Calculated properties

formula; symmetry; system; method; CBM depth below vacuum [eV]
Rb2PBr5; I4mm; (100) surface, 7.7 Å film; mBEEF; 3.13